Simulation summary

InGaZnO4 in a low-density amorphous state at 5.24 g/cm³, In atom (bonded to 5 O at 1.99 to 2.35 Å), sample 4, generated by quenching, no defect introduced by r2SCAN with semicore states (remark: such values missed their lab check, which had only other elements; a learned potential made the glass; the sign means little, as η is near 1) -> ¹¹⁵In quadrupolar coupling constant C_Q -233 MHz